First-principles data

DFT (r2SCAN) gives Ta4Ru5Zn (P4/mmm) a net spin magnetic moment including spin–orbit interaction of 0.97 μB per formula unit.
DFT (r2SCAN) gives intermetallic La3Ir (Pnma) a net spin magnetic moment including spin–orbit interaction of 0.56 μB per formula unit.
DFT (r2SCAN) gives Fe2Te3S (Pm) a net spin magnetic moment including spin–orbit interaction of 0.28 μB per formula unit.
DFT (r2SCAN) gives intermetallic Ba2LaIr (R3m) a net spin magnetic moment including spin–orbit interaction of 0.17 μB per formula unit.